DFT results

Calculations on monoclinic CrWY₂Si₂C (Cm) with r2SCAN meta-GGA yield a shear modulus of 84.9 GPa, an elastic modulus of 210 GPa, a Poisson's ratio ν of 0.24, a calculated density of 6.79 g cm⁻³, a bulk modulus B of 133 GPa and a universal elastic anisotropy index of 0.41.

With r2SCAN meta-GGA, we obtain for orthorhombic niobium vanadium phosphide (NbV₂P) (Cmcm) a shear modulus of 114 GPa, an elastic modulus of 291 GPa, a Poisson's ratio ν of 0.27, a calculated density of 6.70 g cm⁻³, a bulk modulus B of 214 GPa and a universal elastic anisotropy index of 0.04.

With r2SCAN meta-GGA, we obtain for tetragonal V-Au-Al compound VAuAl (P4/nmm) a shear modulus of 52.7 GPa, an elastic modulus of 138 GPa, a Poisson's ratio ν of 0.31, a calculated density of 9.92 g cm⁻³, a bulk modulus B of 119 GPa and a universal elastic anisotropy index of 0.75.

Calculations on monoclinic C₂₆H₁₉N₃O₆ (C2) with r2SCAN+rVV10 yield a shear modulus of 4.4 GPa, an elastic modulus of 11.9 GPa, a Poisson's ratio ν of 0.35, a calculated density of 1.46 g cm⁻³, a bulk modulus B of 12.2 GPa and a universal elastic anisotropy index of 6.7.

Calculations on cubic Y-Rh-Ag compound Y₄RhAg (F4̄3m) with r2SCAN meta-GGA yield a shear modulus of 24.7 GPa, an elastic modulus of 65.3 GPa, a Poisson's ratio ν of 0.32, a calculated density of 6.12 g cm⁻³, a bulk modulus B of 61.6 GPa and a universal elastic anisotropy index of 0.01.

With r2SCAN meta-GGA, we obtain for orthorhombic V-Fe-Ni compound VFe₄Ni₃ (Immm) a shear modulus of 71.2 GPa, an elastic modulus of 189 GPa, a Poisson's ratio ν of 0.33, a calculated density of 8.09 g cm⁻³, a bulk modulus B of 183 GPa and a universal elastic anisotropy index of 3.7.

Calculations on monoclinic magnesium scandium vanadium oxide (MgSc₂V₂O₈) (C2) with r2SCAN+U yield a shear modulus of 54.3 GPa, an elastic modulus of 141 GPa, a Poisson's ratio ν of 0.30, a calculated density of 3.48 g cm⁻³, a bulk modulus B of 108 GPa and a universal elastic anisotropy index of 0.89.

Calculations on orthorhombic calcium zirconium trioxide (Cmcm) with r2SCAN meta-GGA yield a shear modulus of 71.3 GPa, an elastic modulus of 184 GPa, a Poisson's ratio ν of 0.29, a calculated density of 4.71 g cm⁻³, a bulk modulus B of 146 GPa and a universal elastic anisotropy index of 1.0. In experiments on CaZrO3 (GdFeO3-type perovskite, Pnma), the bulk modulus is 154 GPa (isothermal, from high-pressure compression). In experiments on CaZrO3 (Pnma), the Young's modulus is 180 GPa (ceramic). In experiments on CaZrO3 (perovskite type, Pnma), the density is 4.621 g/cm³ (X-ray cell volume).